Task: estimate the MGGAC result for Rb$_{2}$PdF$_{3}$I in Amm2.
Answer: calculated E$_{gap}$ 1.4 eV

Task: estimate the DD-RSH-CAM result for MgGa$_{2}$As$_{2}$O$_{7}$ in R32.
Answer: calculated E$_{gap}$ 6.9 eV

Q: What does DD-PBE0 give for BeCdO$_{2}$ in I$\bar{4}$2d (+1% uniaxial strain along [100])?
A: The calculated E$_{gap}$ is 3.2 eV.

Task: estimate the HSE06 result for WSTe in P$\bar{3}$m1.
Answer: calculated E$_{gap}$ 0.0 eV

Task: estimate the DD-RSH-CAM result for Mg$_{2}$CdZn$_{2}$S$_{5}$ in I$\bar{4}$m2.
Answer: calculated E$_{gap}$ 4.1 eV

Task: estimate the HSE06 result for ZnSiN2 in R-3m (+1.5% uniaxial strain along [0001]).
Answer: calculated E$_{gap}$ 3.7 eV

Q: What does PBEsol give for ZnMoN$_{2}$ in P6$_{3}$/mmc (+1.5% biaxial strain in the (10-10) plane, other dimensions held) (remark: doubtful: the gap is so narrow that the bands may be crossed or inverted)?
A: The calculated E$_{gap}$ is 0.1 eV.

Q: What does HSE06 give for YRhF6 in R-3?
A: The calculated E$_{gap}$ is 4.5 eV.